Simulation summary

[DFT-r2SCAN] Sn4S6SeTe [R3m]: hole eff. mass (directional harmonic avg.) = 0.940 m_e
[DFT-HSE06] orthorhombic Li2Se [Fdd2]: calculated minimum vertical band gap = 3.847 eV
[DFT (LDA)] monoclinic Y4Te3SeS3 [C2] (remark: doubtful): hole eff. mass (directional harmonic avg.) = 0.466 m_e
[vdW-DF-cx+SOC] cubic HfMnIrRh [F-43m]: net magnetic moment μ = 1.20 μ_B/atom